DFT results

Formula	Space group	Theory	Result
LaNi5In	P63/mmc, no. 194	r²SCAN	5d-projected local density of states at the Fermi level per eV per lanthanum atom 0.37; 4f-projected local density of states at the Fermi level per eV per lanthanum atom 0.070; 3d-projected local density of states at the Fermi level per eV per nickel atom 0.84; 5s-projected local density of states at the Fermi level per eV per indium atom 0.078; 5p-projected local density of states at the Fermi level per eV per indium atom 0.32
ScMn2Pt9	P4/mmm, no. 123	r²SCAN	ωp 4.79 eV; root-mean-square Fermi velocity 4.18 ×10⁵ m/s; product of electrical resistivity ρ and carrier mean free path λ 10.1 ×10⁻¹⁶ Ω m²; lowest Drude plasma frequency 4.46 eV; highest plasma frequency ωp in any direction 4.94 eV; product of resistivity and electron mean free path along the most favourable axis 9.54 ×10⁻¹⁶ Ω m²